Simulation summary

crystal; space group; system; method; IP [eV]
CsYMo2O8; P2/c, monoclinic; (101) face, terminated by O over O and 2 O, from the bulk band edges; r²SCAN; 7.8
Sr2ZnMoO6; I4/m, tetragonal; (100) face, terminated by O over O, from the bulk band edges; r²SCAN; 6.4
Hf3ZrO8; I-42m; (114) surface, ending in half a plane of O over half a plane of O and HfZr, from the bulk band edges; r²SCAN; 8.3
CaZrO3; R-3c, rhombohedral; (10-11) face, terminated by half a layer of CaO over O, from the bulk band edges; HSE; 6.7
Mg2P2Se6; C2/m, monoclinic; (001) face, terminated by 3 Se over P, from the bulk band edges; HSE; 6.5
wolframite-type MgMoO4; P2/c; (010) surface, ending in 2 O over Mg, from the bulk band edges; r²SCAN; 7.1
SrCa3F8; Pm-3m; (221) surface, ending in half a plane of F over SrCa, from the bulk band edges; r²SCAN; 7.9
MgCdSi2P4; I-4, tetragonal; (001) face, terminated by half a layer of CdSi over 2 P, from the bulk band edges; HSE; 5.4